Simulation summary

With HISS, we obtain for nitrogen incorporated in place of oxygen in the amorphous InGaZnO4 network (at the oxygen site bound to gallium at 1.85 and 1.86 Å and to zinc at 2.11 Å before defect formation) (remark: a learned potential made the glass; not checked against measurements, and a related check on crystals missed; one site in one model; includes a lasting rearrangement of the glass) a transition level below conduction band (+1/-1) of 1.14 eV and a transition level above valence band (+1/-1) of 2.13 eV.